Crystal & Space group & System & Method & Remark & Result \\
\hline
Mn6TeO12 & R-3 & temperature: 300 & Boltzmann equation in the hybrid HSE06 & - & mean ratio of phonon linewidth to phonon frequency at 300 K from the Boltzmann equation with HSE06 force constants 2.57 %; off-diagonal share of the lattice thermal conductivity at 300 K in an HSE06 BTE calculation 14.99 % \\
As$_{2}$Cs$_{2}$Mo$_{2}$O$_{16}$SnTi & P$\bar{1}$ & temperature: 300 & Boltzmann equation in the hybrid HSE06 & - & mean ratio of phonon linewidth to phonon frequency at 300 K from the Boltzmann equation with HSE06 force constants 15.29 % \\
AlGdO$_{3}$ perovskite & Pnma & temperature: 300 & Boltzmann equation in the hybrid HSE06 & - & mean ratio of phonon linewidth to phonon frequency at 300 K from the Boltzmann equation with HSE06 force constants 1.79 %; off-diagonal share of the lattice thermal conductivity at 300 K in an HSE06 BTE calculation 6.47 % \\
delafossite CrCuO$_{2}$ & - & temperature: 300, grain: 20 & Boltzmann equation in the hybrid HSE06 & - & mean ratio of phonon linewidth to phonon frequency at 300 K from the Boltzmann equation with HSE06 force constants 0.58 %; off-diagonal share of the lattice thermal conductivity at 300 K in an HSE06 BTE calculation 0.20 % \\
Ni$_{2}$O$_{6}$SeZn & R$\bar{3}$ & temperature: 300 & Boltzmann equation in the hybrid HSE06 & - & mean ratio of phonon linewidth to phonon frequency at 300 K from the Boltzmann equation with HSE06 force constants 2.18 %; off-diagonal share of the lattice thermal conductivity at 300 K in an HSE06 BTE calculation 6.49 % \\
MgNiO$_{2}$ & R$\bar{3}$m & temperature: 300, grain: 20 & Boltzmann equation in the hybrid HSE06 & - & mean ratio of phonon linewidth to phonon frequency at 300 K from the Boltzmann equation with HSE06 force constants 1.19 %; off-diagonal share of the lattice thermal conductivity at 300 K in an HSE06 BTE calculation 1.18 % \\
CsO$_{3}$V & Pbcm & temperature: 300 & Boltzmann equation in the hybrid HSE06 & relaxed again to an a axis 8% longer than its try's & mean ratio of phonon linewidth to phonon frequency at 300 K from the Boltzmann equation with HSE06 force constants 52.26 % \\
AgSTl & Pnma & temperature: 300 & Boltzmann equation in the hybrid HSE06 & - & mean ratio of phonon linewidth to phonon frequency at 300 K from the Boltzmann equation with HSE06 force constants 11.21 % \\
Tl2TiO3 & Pnma & temperature: 300 & Boltzmann equation in the hybrid HSE06 & - & mean ratio of phonon linewidth to phonon frequency at 300 K from the Boltzmann equation with HSE06 force constants 11.12 % \\
MnNi$_{4}$O$_{5}$ & R$\bar{3}$m & temperature: 300, grain: 20 & Boltzmann equation in the hybrid HSE06 & - & mean ratio of phonon linewidth to phonon frequency at 300 K from the Boltzmann equation with HSE06 force constants 2.06 %; off-diagonal share of the lattice thermal conductivity at 300 K in an HSE06 BTE calculation 3.64 % \\
B$_{2}$K$_{2}$S$_{5}$ & Pbcn & temperature: 300 & Boltzmann equation in the hybrid HSE06 & - & mean ratio of phonon linewidth to phonon frequency at 300 K from the Boltzmann equation with HSE06 force constants 14.55 % \\
FeO$_{8}$SbSn$_{2}$ & Cmmm & temperature: 300 & Boltzmann equation in the hybrid HSE06 & - & mean ratio of phonon linewidth to phonon frequency at 300 K from the Boltzmann equation with HSE06 force constants 0.98 %; off-diagonal share of the lattice thermal conductivity at 300 K in an HSE06 BTE calculation 1.36 % \\